{"compound": "free-standing (001) slab of tetragonal (P42/nmc) Hf0.5Zr0.5O2 with 2 cation layers", "system": "Miller indices referred to a 3.6 × 3.6 × 5.2 Å cell, alternating Hf and Zr planes, 2 H2O adsorbed per 26 Å² cell on each surface", "method": "PBEsol on r2SCAN+rVV10 geometries", "remark": "the same calculation in r2SCAN+rVV10 missed its lab check; it may have no barrier to the lower form; only metastable", "surface energy (mean of both faces, relative to the crystal and free H2O at 0 K) [J/m²]": -0.1}